Calculated properties

In₃Ir₂Ca₂Ge (Cm, monoclinic) by DFT-r2SCAN => Vzz(Ge) 10.6 ×10²¹ V/m², EFG asymmetry (Ge) 0.46, Ge quadrupolar coupling constant CQ (absolute value) 50.4 MHz, highest ν_NQR(Ge) 8.25 MHz
Sc2Rh5GeSi2 (P4/mbm) by DFT-r2SCAN => Vzz(Sc) 3.01 ×10²¹ V/m², EFG asymmetry (Sc) 0.27, Sc quadrupolar coupling constant CQ (absolute value) 16.0 MHz, highest ν_NQR(Sc) 3.41 MHz, Vzz(Si) -2.02 ×10²¹ V/m², EFG asymmetry (Si) 0.07
TiMnLaSrO₆ (P2/c, monoclinic) by r²SCAN+U => Vzz(Mn) -0.26 ×10²¹ V/m², EFG asymmetry (Mn) 0.72, Mn quadrupolar coupling constant CQ (absolute value) 2.08 MHz, highest ν_NQR(Mn) 0.575 MHz, Vzz(Ti) -1.40 ×10²¹ V/m², EFG asymmetry (Ti) 0.97
Rh₃Co₃V₂ (Pmmm, orthorhombic) by DFT-r2SCAN => Vzz(V) 0.48 ×10²¹ V/m², EFG asymmetry (V) 0.02, V quadrupolar coupling constant CQ (absolute value) 0.602 MHz, highest ν_NQR(V) 0.129 MHz
C₁₈H₁₅ClO₄ (P2₁, monoclinic) by r²SCAN+rVV10 => Vzz(Cl) 34.6 ×10²¹ V/m², EFG asymmetry (Cl) 0.15, Cl quadrupolar coupling constant CQ (absolute value) 68.3 MHz, highest ν_NQR(Cl) 34.3 MHz
rubidium gadolinium bis(molybdate) (P3̄m1, trigonal) by DFT-r2SCAN => Vzz(Rb) -4.16 ×10²¹ V/m², EFG asymmetry (Rb) 0.00, Rb quadrupolar coupling constant CQ (absolute value) 13.4 MHz, highest ν_NQR(Rb) 6.71 MHz, Vzz(Gd) -10.1 ×10²¹ V/m², EFG asymmetry (Gd) 0.00
Ce₂CaSe₂F₄ (I4/mmm, tetragonal) by DFT-r2SCAN => Vzz(Ca) 0.63 ×10²¹ V/m², EFG asymmetry (Ca) 0.11, Ca quadrupolar coupling constant CQ (absolute value) 0.626 MHz, highest ν_NQR(Ca) 0.134 MHz, Vzz(Se) -3.56 ×10²¹ V/m², EFG asymmetry (Se) 0.08
OsHg₂NaO₄ (I4̄m2, tetragonal) by r²SCAN+rVV10 => Vzz(Na) 1.39 ×10²¹ V/m², EFG asymmetry (Na) 0.00, Na quadrupolar coupling constant CQ (absolute value) 3.49 MHz, highest ν_NQR(Na) 1.74 MHz, Vzz(O) -6.82 ×10²¹ V/m², EFG asymmetry (O) 0.87
BiSO₅H (P2₁/c, monoclinic) by DFT-r2SCAN => Vzz(Bi) -39.7 ×10²¹ V/m², EFG asymmetry (Bi) 0.29, Bi quadrupolar coupling constant CQ (absolute value) 405 MHz, highest ν_NQR(Bi) 67.1 MHz, Vzz(H) 3.81 ×10²¹ V/m², EFG asymmetry (H) 0.04
C₃H₃LiMnO₆ (P2₁3, cubic) by r²SCAN+U+rVV10 => Vzz(C) 3.94 ×10²¹ V/m², EFG asymmetry (C) 0.40
RhICl₂ (C2/m, monoclinic) by r²SCAN+rVV10 => Vzz(Rh) 1.29 ×10²¹ V/m², EFG asymmetry (Rh) 0.64, Vzz(I) -76.2 ×10²¹ V/m², EFG asymmetry (I) 0.17, I quadrupolar coupling constant CQ (absolute value) 1267 MHz, highest ν_NQR(I) 378 MHz
NiTl₂O₄ (Ima2, orthorhombic) by r²SCAN+U => Vzz(Ni) -4.86 ×10²¹ V/m², EFG asymmetry (Ni) 0.05, Ni quadrupolar coupling constant CQ (absolute value) 19.0 MHz, highest ν_NQR(Ni) 9.53 MHz
Pd2AuZn6 (P-62m) by DFT-r2SCAN => Vzz(Pd) -1.08 ×10²¹ V/m², EFG asymmetry (Pd) 0.00, Pd quadrupolar coupling constant CQ (absolute value) 17.2 MHz, highest ν_NQR(Pd) 5.15 MHz
Ti8NbMo2 (C2/m) by DFT-r2SCAN => Vzz(Nb) 8.89 ×10²¹ V/m², EFG asymmetry (Nb) 0.17, Nb quadrupolar coupling constant CQ (absolute value) 68.8 MHz, highest ν_NQR(Nb) 11.4 MHz, Vzz(Mo) 4.82 ×10²¹ V/m², EFG asymmetry (Mo) 0.99
K8PuO6 (R-3) by r²SCAN+rVV10 => Vzz(O) 4.01 ×10²¹ V/m², EFG asymmetry (O) 0.45, O quadrupolar coupling constant CQ (absolute value) 2.48 MHz, highest ν_NQR(O) 0.717 MHz
LuRuB2 (Pnma) by DFT-r2SCAN => Vzz(Lu) 8.06 ×10²¹ V/m², EFG asymmetry (Lu) 0.43, Lu quadrupolar coupling constant CQ (absolute value) 680 MHz, highest ν_NQR(Lu) 143 MHz, Vzz(Ru) 5.85 ×10²¹ V/m², EFG asymmetry (Ru) 0.87
NpYCs₂O₆ (R3̄m, rhombohedral) by DFT-r2SCAN => Vzz(Y) -0.24 ×10²¹ V/m², EFG asymmetry (Y) 0.00
CsNbOBr4 (C2) by r²SCAN+rVV10 => Vzz(Cs) 7.16 ×10²¹ V/m², EFG asymmetry (Cs) 0.76, Cs quadrupolar coupling constant CQ (absolute value) 0.594 MHz, highest ν_NQR(Cs) 0.119 MHz, Vzz(Nb) -11.8 ×10²¹ V/m², EFG asymmetry (Nb) 0.34
Zn₃Pt₂Pd (P4/mmm, tetragonal) by DFT-r2SCAN => Vzz(Pd) 6.76 ×10²¹ V/m², EFG asymmetry (Pd) 0.00, Pd quadrupolar coupling constant CQ (absolute value) 108 MHz, highest ν_NQR(Pd) 32.4 MHz
CuSm₂As₃O (Pnma, orthorhombic) by DFT-r2SCAN => Vzz(Cu) 0.67 ×10²¹ V/m², EFG asymmetry (Cu) 0.06, Cu quadrupolar coupling constant CQ (absolute value) 3.57 MHz, highest ν_NQR(Cu) 1.78 MHz, Vzz(O) 0.95 ×10²¹ V/m², EFG asymmetry (O) 0.04
CsCdAsBr6 (P312) by r²SCAN+rVV10 => Vzz(As) 0.032 ×10²¹ V/m², EFG asymmetry (As) 0.00, As quadrupolar coupling constant CQ (absolute value) 0.239 MHz, highest ν_NQR(As) 0.120 MHz, Vzz(Br) 24.7 ×10²¹ V/m², EFG asymmetry (Br) 0.94
C17H15ClO2S (P-1) by r²SCAN+rVV10 => Vzz(S) -19.5 ×10²¹ V/m², EFG asymmetry (S) 0.16, S quadrupolar coupling constant CQ (absolute value) 32.8 MHz, highest ν_NQR(S) 16.4 MHz, Vzz(Cl) 35.0 ×10²¹ V/m², EFG asymmetry (Cl) 0.11
CoYSi (Pnma, orthorhombic) by DFT-r2SCAN => Vzz(Si) 1.33 ×10²¹ V/m², EFG asymmetry (Si) 0.71
VNa₂As₂ (Ibam, orthorhombic) by DFT-r2SCAN => Vzz(Na) -0.27 ×10²¹ V/m², EFG asymmetry (Na) 0.55, Na quadrupolar coupling constant CQ (absolute value) 0.668 MHz, highest ν_NQR(Na) 0.350 MHz, Vzz(V) -2.98 ×10²¹ V/m², EFG asymmetry (V) 0.30
Na5TbW4O16 (I41/a) by DFT-r2SCAN => Vzz(W) -17.2 ×10²¹ V/m², EFG asymmetry (W) 0.18
TaTiO₄ (Pc, monoclinic) by r²SCAN+U => Vzz(Ti) 6.29 ×10²¹ V/m², EFG asymmetry (Ti) 0.15, Ti quadrupolar coupling constant CQ (absolute value) 37.6 MHz, highest ν_NQR(Ti) 8.03 MHz, Vzz(Ta) 15.8 ×10²¹ V/m², EFG asymmetry (Ta) 0.45
GaIn₂I₃ (Immm, orthorhombic) by r²SCAN+rVV10 => Vzz(In) -0.93 ×10²¹ V/m², EFG asymmetry (In) 0.87, In quadrupolar coupling constant CQ (absolute value) 17.4 MHz, highest ν_NQR(In) 2.71 MHz, Vzz(Ga) 1.52 ×10²¹ V/m², EFG asymmetry (Ga) 0.24
Ra2SrSc2O6 (I4/mmm) by DFT-r2SCAN => Vzz(Sc) 5.64 ×10²¹ V/m², EFG asymmetry (Sc) 0.00, Sc quadrupolar coupling constant CQ (absolute value) 30.0 MHz, highest ν_NQR(Sc) 6.43 MHz
Ga₉Co₃Ca₂ (C2/c, monoclinic) by DFT-r2SCAN => Vzz(Ca) -0.23 ×10²¹ V/m², EFG asymmetry (Ca) 0.78, Ca quadrupolar coupling constant CQ (absolute value) 0.223 MHz, highest ν_NQR(Ca) 0.045 MHz
Sn2TaNbSe4 (P-6m2) by DFT-r2SCAN => Vzz(Sn) 14.1 ×10²¹ V/m², EFG asymmetry (Sn) 0.00, Vzz(Ta) -11.3 ×10²¹ V/m², EFG asymmetry (Ta) 0.00, Ta quadrupolar coupling constant CQ (absolute value) 863 MHz, highest ν_NQR(Ta) 185 MHz
PrBa₂SbO₆ (Fm3̄m, cubic) by DFT-r2SCAN => Vzz(Ba) 0.00 ×10²¹ V/m², Vzz(Pr) 0.00 ×10²¹ V/m², Vzz(Sb) 0.00 ×10²¹ V/m², Vzz(O) 5.59 ×10²¹ V/m², EFG asymmetry (O) 0.00, O quadrupolar coupling constant CQ (absolute value) 3.46 MHz
PbCuSm (P6₃mc, hexagonal) by DFT-r2SCAN => Vzz(Cu) 0.38 ×10²¹ V/m², EFG asymmetry (Cu) 0.00, Cu quadrupolar coupling constant CQ (absolute value) 2.01 MHz, highest ν_NQR(Cu) 1.01 MHz, Vzz(Pb) 16.7 ×10²¹ V/m², EFG asymmetry (Pb) 0.00